Computed values

## Ti3Cr3CN5 [P3m1], P substituting for N (site 1 of 5), 1 in 20
PBEsol+DMFT results
remark: not the ground state
largest screened d-shell local moment in the paramagnetic phase: 2.817 μB
largest unscreened (instantaneous) d-shell local moment: 3.055 μB

## V2Nb4TaN7 [P-6m2, no. 187]
AM05 results
formation enthalpy: -1.2 eV per atom

## PdHf2H2 [I4/mmm, no. 139], V_Hf× defect, 25-atom cell, from the pure elements
DFT-r2SCAN results
E_f: 1.5 eV

## In5GaN4As2 [Cm], neutral Ga interstitial, 24-atom cell, from the pure elements
PET-OMAD-S (machine-learned potential) results
E_f: 2.1 eV

## GaAuSe2 [I-42m, no. 121]
WC results
CBM effective mass: 0.42 m_0

## BiZnTi6 [Pm-3, no. 200], Pb_Bi defect, 1 in 4
rev-vdW-DF2 results
remark: doubtful: it includes the strain energy of another functional's geometry
substitution energy: 0.1 eV

## Zn3AuCa [C2/c, no. 15]
r2SCAN+D3(BJ)-ATM results
density of states within about 0.4 eV of the Fermi energy: 0.414 states/eV per atom

## ordered Hf0.5Zr0.5S2 [C2/m, no. 12], free-standing 2D crystal, 2 layers
optPBE-vdW results
EA: 5.4 eV